Calculated properties

Q: What does r2SCAN meta-GGA give for ScF3 [Pm-3m]?
A: The calculated min. direct gap is 7.49 eV.

Q: What does r²SCAN+U give for orthorhombic LiNi2CrO4 [Fmmm]?
A: The E_form is -1.8 eV per atom.